crystal  symmetry  method  result
Al3Te4  R-3m  r2SCAN+rVV10  absorption of a small sphere in water (400 to 700 nm) 5.7 μm²/μm³; absorption of a small sphere in water (700 to 1350 nm) 8.9 μm²/μm³
AgCuP2S6  C2/c, #15  DFT-r2SCAN  band centre from the valence band top (filled shells, S 3p) -3.28 eV
Al6IrSr  P4/mmm, #123  DFT-r2SCAN  resistivity times mean free path along worst axis 24.7 ×10⁻¹⁶ Ω m²
Ni2Zn5  P4/mbm, #127  DFT-r2SCAN  colour CIELAB (L*) 75; colour CIELAB (a*) -4; colour CIELAB (b*) -5; colour CIELAB (C*) 6
La2MnPt9  P4/mmm, #123  DFT-r2SCAN  net magnetic moment 0.00 μB/atom
B2CoO6Sr2  C2/m, #12  r2SCAN+U  elastic constant (C44) 25.0 GPa; elastic constant (C55) 33.7 GPa; elastic constant (C66) 77.1 GPa; elastic constant (C15) 1.5 GPa; elastic constant (C25) 0.3 GPa; elastic constant (C35) 3.5 GPa
BaInIO6  P312  DFT-r2SCAN  calculated band gap 2.99 eV
C14H15ClO2  P21  DFT-r2SCAN  r2SCAN gap without the coupling 3.96 eV